{"formula": "the gas-phase dissociative ionization e⁻ + Cr(CO)5(PF3) → Cr(CO)5⁺ + PF3 + 2 e⁻", "xc": "PBE0-D3(BJ)//ωB97X-D3(BJ)", "remark": "not checked against measurements; the double hybrid and the other functionals disagree; a ground state's spin is unsure", "thermochemical threshold E_th(0 K) [eV]": 9.77}
{"formula": "Ge dangling bond (backed by two Si and one Ge) with added NH2 near the interface of SiO2 on relaxed Si0.25Ge0.75(001)", "case": "1.4 Å from interface 1 on the Si₀.₂₅Ge₀.₇₅ side", "xc": "r2SCAN", "remark": "one site in one model; the site was built around H, so may be tight; a lower structure may be missing; the passivant also bonds to other atoms; its depth differs with its charge; not checked against measurements", "E_bind (>0 = bound) relative to free NH₂•, charge 0 before and after [eV]": 2.73, "NH₂ removal energy to a free NH₂ radical with E_F at the Si₀.₂₅Ge₀.₇₅ valence-band maximum [eV]": 2.73, "binding energy (positive if bound) relative to a free NH₂ radical, Fermi level at mid-gap of Si₀.₂₅Ge₀.₇₅ [eV]": 2.73, "energy released on binding a free NH₂ radical, E_F at the CBM of Si₀.₂₅Ge₀.₇₅ [eV]": 2.54}
{"formula": "inward hopping of N at the Si termination of NiSi₂(111)", "case": "5.9 at./nm² of adsorbed N (3 per simulation cell), surface-to-subsurface migration of the weakest-bound atom between its most stable sites, final depth up to 2.58 Å, others as surface spectators", "xc": "RPBE + harmonic transition-state theory on rescaled rev-vdW-DF2 geometries and vibrations", "remark": "not checked against measurements; the layer reconstructs the surface, and other reconstructions may be lower; a whole plane shifted sideways, so it may depend on the slab's size; the saddle leads to a state with a displaced host atom", "log10 k (k in s⁻¹) at 200 °C": -1.9, "log10 k (k in s⁻¹) at 300 °C": 0.7, "log10 k (k in s⁻¹) at 400 °C": 2.6}
{"formula": "Al₀.₂₅Ga₀.₇₅N grown pseudomorphically on GaN(0001)", "case": "Ga atom (bonded to 3 N at 1.97 to 2.08 Å and 1 Ga at 2.66 Å; 1.8 Å from the defect's centre; 6.1 Å into the GaN from the interface at the Ga face (0001) of GaN) at an N vacancy (charge -1; 6.2 Å into the GaN from the interface at the N face (000-1) of GaN) in a stack", "xc": "PBEsol ΔSCF on HSE06 geometries", "remark": "atoms' shifts narrowly missed their lab check; one small model of the interface; the alloy is an ordered stand-in", "Ga 2p BE shift vs. the same atom without the defect [eV]": -0.78, "contribution of initial-state effects to the gallium 2p XPS shift compared with the same atom without the defect [eV]": -0.28, "core-hole screening contribution to the Ga 2p shift with respect to the same atom in the absence of the defect [eV]": -0.50}
{"formula": "periclase (MgO)", "case": "Al replacing Mg paired with B replacing Mg, charge state +1, Cs symmetry", "xc": "r2SCAN", "mean separation of the defect's boron atom from 3 neighbouring oxygen atoms [Å]": 1.546, "mean separation of the defect's aluminum atom from 4 neighbouring oxygen atoms [Å]": 1.943, "total magnetic moment (spin contribution) [μB]": 1}
{"formula": "Co substituting for Al at the coincidence interface of Al-terminated θ-CuAl2(001) with Ti(0001)", "case": "Γ = 1/1.08 atoms/nm², 3:15 interface supercell, twisted by 15°, Ti lattice strained 0.1% and -3.6%", "xc": "r2SCAN", "remark": "not checked against measurements; an idealized interface, with no sites tried inside the Ti; the partner has distorted; may depend strongly on the coverage; the host has moments that may be an artifact; the interface was relaxed in a higher electronic state; the conductor would break within itself first; the fracture surfaces are metastable", "segregation energy to the Ti free surface created by fracture, relative to a substitutional solute in bulk CuAl₂ (negative if bound) [eV]": -0.01}
{"formula": "a-GaZnO (Ga:Zn = 1:5)", "case": "O atom (bonded to 2 Ga and 1 Zn at 1.84 to 1.95 Å), defect-free, melt-quenched sample 5", "xc": "HSE06 on r2SCAN geometries", "remark": "such values missed their lab check; a learned potential made the glass", "C_Q (e²qQ/h) of ¹⁷O [MHz]": 4.29}
{"formula": "gas-phase dissociative ionization e⁻ + Ti(OMe)4(NHMe2) → Ti(OMe)3(NHMe2)⁺ + OCH3 + 2 e⁻", "xc": "PBE0-D3(BJ)//ωB97X-D3(BJ)", "remark": "not checked against measurements", "thermochemical threshold E_th(0 K) [eV]": 8.43}
{"formula": "GaN", "sg": "P6₃mc", "case": "substitutional Mn on the Ga site at the (0001) extrinsic stacking fault, charge state -1", "xc": "r2SCAN", "remark": "not checked against measurements", "dopant segregation energy at the site closest to the fault plane, taken from the side of the polar fault with the lower dopant energy, negative values meaning segregation is favored [eV]": 0.157, "minimum segregation energy over sites near the planar fault, for the side of the polar fault on which the defect has the lower energy, negative if bound to the fault [eV]": 0.000}
{"formula": "a-InGaO (In:Ga = 1:5)", "case": "O atom (bonded to 3 Ga at 1.81 to 1.93 Å), defect-free, melt-quenched sample 4", "xc": "HSE06 on r2SCAN geometries", "remark": "such values missed their lab check; a learned potential made the glass", "C_Q (e²qQ/h) of ¹⁷O [MHz]": 4.48}
{"formula": "gas-phase silylation Cu(iPr-amd) + SiHCl3 → Cu(SiCl3) + HiPr-amd", "case": "HiPr-amd: N,N'-diisopropylacetamidine, iPr-amd: N,N'-diisopropylacetamidinate", "xc": "ωB97X-D3(BJ)", "R_Cu–N (reacting bond in reactant 1) [Å]": 2.02, "BO_Mayer(Cu–N) of the reacting bond in reactant 1": 0.97, "Cu partial charge in the first reactant (Hirshfeld scheme) [e]": 0.36, "internuclear distance of the reacting H–Si bond in the second reactant [Å]": 1.47, "Mayer bond order (MBO) of the reactive H–Si bond in the second reactant": 0.94}
{"formula": "ethylcyclopentadiene dehydrogenation (EtCpH* → EtCp* + H*) on Ir(100)", "case": "EtCpH: 1-ethylcyclopentadiene", "xc": "rev-vdW-DF2", "breaking C-H bond distance at the TS [Å]": 1.45, "modulus of the imaginary harmonic frequency of the transition structure on a rigid slab [1/cm]": 740, "net Bader charge of the adsorbate at the transition state [e]": -0.06, "ZPE correction to the forward barrier [eV]": -0.14}
{"formula": "low quartz (SiO₂)", "case": "S replacing O paired with S replacing O, charge +1, spin 1/2, about C2 symmetry, nucleus: O with 2 Si at 1.60 to 1.62 Å, 3.08 Å from the atom with the most spin, mean of 2 alike", "xc": "HSE06", "isotropic ¹⁷O HFCC [MHz]": 0.99, "uniaxial hyperfine constant b of the oxygen-17 nucleus (A∥ = a + 2b) [MHz]": -0.39, "nuclear quadrupole coupling constant of ¹⁷O [MHz]": -5.52, "quadrupolar asymmetry parameter η_Q": 0.21, "site spin magnetisation (Voronoi-cell integration) [electrons]": 0.002, "net p-electron spin within the atom's projector augmented-wave sphere [electrons]": 0.001}
{"formula": "wurtzite AlN with Be on 4.17% of the cation sites and Ge on 4.17% of the cation sites", "case": "stress-free, one quasi-random Al44Be2Ge2N48 cell, uniform polarization reversal through the layered hexagonal structure", "xc": "PBEsol", "remark": "the same calculation in r2SCAN+rVV10 missed its lab check; real films switch at far lower fields", "intrinsic E_c from the steepest slope of the path (forward) [MV/cm]": 28.5, "E_c,int from the path's maximum slope, backward direction [MV/cm]": 28.9}
{"formula": "Zn-doped Ge (Fd-3m, 6.8×10²⁰ cm⁻³, 1.56 at.% substitutional Zn)", "case": "periodic dopants in charge state q = 0, undoped lattice parameters from r2SCAN, w/o SOC, CB edge taken as E_c(L)", "xc": "LAK on r2SCAN geometries", "remark": "the same calculation in HSE06 missed its lab check", "optical effective mass of holes m*_opt [m₀]": 0.334, "bare plasma energy [eV]": 2.38}
{"formula": "(100) surface of Si₀.₅Ge₀.₅ in the 2×1 reconstruction with one Cl at each end of every dimer", "case": "etch step (*Si)2SiCl2 + Cl2(g) → (*Si)SiCl3 + *SiCl (Cl2 breaking the Si-Si back bond; once the site has reacted with 1 Cl2), Si site, nearest neighbors before the step: Cl 2.04 Å, Cl 2.06 Å, Si 2.33 Å, Si 2.33 Å, bond broken: 2.33 Å, cell area: 1.22 nm²", "xc": "r2SCAN+rVV10", "remark": "includes the strain of a crowded layer; one random arrangement of the alloy", "shorter of the two new Si-Cl bond lengths in the product [Å]": 2.05, "equilibrium length of the longer new Si-Cl bond in the product [Å]": 2.10}
{"formula": "ordered Hf₀.₅Zr₀.₅O₂", "sg": "P-1", "case": "Li replacing Zr, alloy with ordered site occupancies", "xc": "r2SCAN with HSE06 band edges + a polaron self-interaction correction", "remark": "an unsure finite-size correction; a charge may not be stable; the host's gap may be too narrow; the carriers probably lie mostly on the host's atoms", "triple acceptor level (2-/3-) above E_v [eV]": 1.59, "triple acceptor level (2-/3-) below E_c [eV]": 3.79}
{"formula": "a-InGaZnO (In:Ga:Zn = 1:1:2)", "case": "O atom (bonded to 2 Ga and 1 Zn; to 1 Ga and 2 Zn without the defect; 3.23 Å from the defect) at an O vacancy with one H 2.2 Å away (charge -1; as H on metal; the missing O was bonded to 2 Ga and 1 Zn; the metals nearest to the vacant site are Ga at 1.6 Å, Zn at 1.7 Å, Ga at 2.7 Å, Zn at 3.1 Å and Zn at 3.2 Å)", "xc": "r2SCAN", "remark": "not checked against measurements; a learned potential made the glass; metals trap two of the electrons, and in HSE06 such forms are almost never as stable as charge +1; includes a lasting rearrangement of the glass; without the cell's charged background, about 0.2 eV higher per unit of positive charge; with the core hole its sign may differ", "initial-state chemical shift of the O 1s binding energy from its mean in the defect-free film [eV]": 0.08, "initial-state O 1s core-level binding energy shift relative to the same atom in the defect-free structure [eV]": 0.50}
{"formula": "beta-Si₃N₄", "case": "O replacing N paired with a Si antisite on the N site, charge -1, spin 1/2, on the N site with 3 Si at a mean 1.74 Å and the N site with 3 Si at a mean 1.74 Å, about C1 symmetry, nucleus: Si with 3 N at 1.75 to 1.76 Å and 1 Si at 2.19 Å, 2.86 Å from the atom with the most spin", "xc": "r2SCAN on HSE06 geometries", "site spin magnetisation (Voronoi-cell integration) [electrons]": 0.013}
{"formula": "C interstitial defect in the vicinity of the nitrided SiO₂/4H-SiC{0001} polar-face interface", "case": "2.2 Å into the amorphous SiO2 from interface 2, the C face, (000-1), of 4H-SiC against nitrided SiO2, bonded to 1 O + 1 Si at charge +2, bonded to 1 O + 2 Si at charge -2", "xc": "r2SCAN", "remark": "one site in one model; includes a wider rearrangement of the stack; not converged with the cell's size; the same calculation in HSE06 missed its lab check", "Fermi level above the 4H-SiC VBM at which charge states +2 and 0 have equal formation energy [eV]": 0.57}
{"formula": "precursor complex in the gas-phase ligand metathesis of NbBr₅ with SiH(CH₃)₃ giving NbHBr₄ and SiBr(CH₃)₃", "case": "singlet state", "xc": "ωB97X-D3(BJ)", "Nb-Br bond length (bond that breaks during the reaction) [Å]": 2.47, "Mayer bond order of the reaction's scissile Nb–Br bond": 1.14, "Si-H bond length (bond that breaks during the reaction) [Å]": 1.51, "Mayer bond order of the reaction's scissile Si–H bond": 0.59, "Nb-H internuclear distance for the bond formed in going from reactants to products [Å]": 1.97, "Mayer bond index of the Nb-H bond that the reaction creates": 0.25}
{"formula": "amorphous InGaZnO4 with 6.9 OH per nm²", "case": "surface Ga atom (bonded to 3 O, and to N of the adsorbate; 1.1 Å below the adsorbate-free surface's top heavy atom) beside the adsorbed product of the step O-Zr(C5H5)(NMe2)2* + H2O → O-Zr(C5H5)(NMe2)(OH)* + HNMe2 (earlier: ZrCp(NMe2)3 binds at O-H and loses NMe2 as HNMe2), coverage 0.86 per nm²", "xc": "r2SCAN+rVV10", "remark": "one small patch, and a learned potential made the glass; the surface is metastable, as it has a lower form; the product may have lower forms", "shortest Ga–O bond length [Å]": 1.83, "largest bonded Ga–O distance [Å]": 1.89, "substrate–adsorbate bond distance d(Ga–N) [Å]": 1.96}
{"formula": "monoclinic HfO₂", "case": "Ag replacing Hf, charge 0, spin 1/2, about C1 symmetry, nucleus: Hf with 7 O at 2.04 to 2.25 Å, 3.48 Å from the atom with the most spin", "xc": "HSE06", "remark": "the isotropic part lacks core polarization", "isotropic hyperfine coupling constant of ¹⁷⁷Hf [MHz]": -5.49, "axial part (A∥ − A_iso)/2 of the ¹⁷⁷Hf hyperfine tensor [MHz]": 0.34}
{"formula": "Si(100)-(2×1):H (one H per dimer atom)", "case": "reaction Si-H* + SiH3Me → Si-SiH2Me* + H2 (ligand exchange on a hydrogen-ended surface), computational cell spanning 1.18 nm^2", "xc": "transition-state theory on HSE06-D3(BJ)//r2SCAN+rVV10 with a CCSD(T) cluster correction", "remark": "not checked against measurements; a lower path may exist", "log10(r/s⁻¹) per free site from the gas at 1 Torr and 100 °C": -30.9, "log10(r/s⁻¹) per free site from the gas at 1 Torr and 200 °C": -23.9, "log10(r/s⁻¹) per free site from the gas at 1 Torr and 300 °C": -19.3, "log10(r/s⁻¹) per free site from the gas at 1 Torr and 400 °C": -16.1, "log10 of the rate constant (s⁻¹) for reaction from the adsorbed state at 100 °C": -25.1, "log10 of the rate constant (s⁻¹) for reaction from the adsorbed state at 200 °C": -17.3}
{"formula": "Zn₂SnO₄ (P₄₁₂₂) with Ti replacing 12.5% of the Zn atoms, i.e. 3.1×10²¹ Ti atoms per cm³", "case": "periodic neutral impurity centers, 6 O in the first coordination shell, pristine r2SCAN lattice vectors, non-SOC calculation", "xc": "TASK on r2SCAN geometries", "remark": "not checked against measurements; dopant states pin the Fermi level, so the carrier count is an estimate", "Fermi level position above the conduction band edge of the undoped host in the rigid-band approximation (RBA) at the same electron count [eV]": 1.522, "DOS at the Fermi level in the rigid-band approximation (undoped host, same electron density) [per eV per cm³]": 2.9e+21}
{"formula": "a-InGaO (In:Ga = 3:1)", "case": "In atom (bonded to 5 O; to 6 O without the defect; 2.62 Å from the defect) at interstitial H (charge +1; as a hydroxyl; nearest metals In at 2.6 Å, In at 2.6 Å, In at 2.6 Å, In at 2.8 Å and In at 3.2 Å)", "xc": "LAK on r2SCAN geometries", "remark": "such values missed their lab check, which had only other elements; a learned potential made the glass; includes a lasting rearrangement of the glass", "¹¹⁵In NMR quadrupolar coupling parameter C_Q [MHz]": 187}
{"formula": "substrate-free SnO₂ film (tetragonal rutile, P42/mnm) with (110) orientation and 6 layers of cations", "case": "bare 2×1 slab", "xc": "one-shot HSE06 on r2SCAN+rVV10 orbitals and geometries", "remark": "not checked against measurements", "surface energy (mean of both faces) [J m⁻²]": 1.24, "total energy minus that of the bulk rutile (P42/mnm) phase [meV per cation]": 276.4}
{"formula": "scandium on the hafnium site near the interface of a-HfO₂ on a-SiO₂", "case": "0.0 Å deep in the a-HfO₂ layer measured from interface 2, bonded to 7 O", "xc": "r2SCAN", "remark": "one site in one model; shallow levels aren't counted; a charge that is stable in HSE06 wasn't tried in r2SCAN", "stable charge state across the a-HfO₂ band gap [e]": -1}
{"formula": "reaction Ta((CH3)3CN)(N(CH3)2)2(NH)* → Ta((CH3)3CN)(N(CH3)2)(NH)* + N(CH3)2* on N-terminated ε-TaN(10-11)", "xc": "rev-vdW-DF2", "remark": "this method missed its lab check", "E_a from the adsorbed reactant [eV]": 0.46}
{"formula": "polar Pca2₁ phase of Hf₀.₇₅Zr₀.₂₅O₂ with 6.25 cat.% Ca and compensating vacancies on 3.12% of O sites", "case": "unstressed, one Hf₂₃Zr₇Ca₂O₆₂ SQS, uniform polarization inversion, SA-type oxygen displacement across the cation planes, Pbcm structure on the path", "xc": "LDA", "remark": "the same calculation in r2SCAN+rVV10 missed its lab check; real films switch at far lower fields", "intrinsic E_c from the steepest slope of the path (forward) [MV/cm]": 19.2, "E_c,int from the path's maximum slope, backward direction [MV/cm]": 19.2}
{"formula": "cleavage of the Si–C bond in Si(OSiH₃)₂(OH)-CH₃, a molecular model of low-k organosilicate glass, by the NH₂O⁻ ion in water", "case": "explicit solvation by 3 further H2O, 1 mol dm⁻³ etchant, by an associative mechanism", "xc": "LC-ωPBE-D3(BJ)/SMD//B3LYP-D4", "remark": "this method missed its lab check; B3LYP-D4 and ωB97M-V disagree, so the saddle may be misplaced", "largest free energy barrier at 25 °C measured from the reactants or any preceding minimum [kJ/mol]": 151.8, "log₁₀(k_TST/s⁻¹) per bond (25 °C, [etchant] = 1 M)": -13.8}
{"formula": "gaseous Hf(CF3)(NMe2)3⁺", "case": "doublet, rearranged, cation of: tris(dimethylamido)(trifluoromethyl)hafnium", "xc": "ωB97X-D3(BJ)", "vibrational zero-point energy [eV]": 7.088}